Rh3Ta [R-3m] by r2SCAN-L (remark: doubtful: it includes the strain energy of another functional's geometry) → formation energy -0.6 eV/atom
In2Ag2MgSr(10-10) surface [P-3m1], 12.3 Å film by PBEsol → near-Fermi-level density of states (DOS, window half-width ≈ 0.2 eV) 0.556 states/eV per atom
Al3Ag5 [P-4m2] by r2SCAN-L → near-Fermi-level density of states (DOS, window half-width ≈ 0.4 eV) 0.275 states/eV per atom
PdK2SSe [Cm] by LDA (remark: doubtful: it includes the strain energy of another functional's geometry) → formation energy -1.0 eV/atom
LiCuIn2S4 [I-4] by r2SCAN → cell length a 5.591 Å, cell parameter along the c axis 11.22 Å
Mg7InCu2Ga2 [I222], close pair by r2SCAN → near-Fermi-level density of states (DOS, window half-width ≈ 0.4 eV) 0.346 states/eV per atom
Zn4RuSc2 [P4/nmm] by PBEsol → frequency of the lowest Γ-point optical mode (negative values denote imaginary frequencies) 84.34 cm^-1
HgCd4SSe4 [Imm2] by PBEsol → formation energy -0.5 eV/atom
Ga2Zn2Y(100) surface [I4/mmm], 8.1 Å film by vdW-DF3-opt2 → near-Fermi-level density of states (DOS, window half-width ≈ 0.2 eV) 0.430 states/eV per atom
Co5Ni3 [Cmmm], Pt substituting for Co (site 1 of 3), 1 in 20 by r2SCAN+rVV10 (remark: doubtful: it includes the strain energy of another functional's geometry) → substitution energy -0.2 eV
AlPd2Y3(110) surface [P4/mmm], 9.8 Å film by PBEsol → near-Fermi-level density of states (DOS, window half-width ≈ 0.2 eV) 0.621 states/eV per atom
Y4MgTe5(001) surface [I4/m], 9.1 Å film by PET-OMat-S (machine-learned potential) → surface formation energy 0.3 J m-2
Ba2Au4Sn3Sb [C222], Ca substituting for Ba, 1 in 6 by r2SCAN → near-Fermi-level density of states (DOS, window half-width ≈ 0.4 eV) 0.406 states/eV per atom
NbTaIn2O8 [P2] by MACE-MPA-0 (machine-learned potential) → atomic volume 13 A^3/atom
ZnTi6As2(10-10) surface [P-62m], 11.9 Å film by PBEsol → surface formation energy 2.1 J m-2
Pd2ThGe2, slab cut parallel to the (100) plane, about 8 Å thick, with Sn for the outermost Ge by SG4 → near-Fermi-level density of states (DOS, window half-width ≈ 0.2 eV) 0.630 states/eV per atom